1. Sr2Ag4Zn3Al (P-4m2): r²SCAN electron occupation of the 4d subshell per silver atom 9.9, Ag 4d-band center vs. EF (occupied states) -5.23 eV, electron occupation of the 3d subshell per zinc atom 10, Zn 3d-band center vs. EF (occupied states) -7.52 eV, electron occupation of the 3p subshell per aluminum atom 3.0, Al 3p-band center vs. EF (occupied states) -2.31 eV
2. C₁₀H₁₀N₁₂NiO₂ (#14): r2SCAN+rVV10 heat of formation -0.07 eV atom⁻¹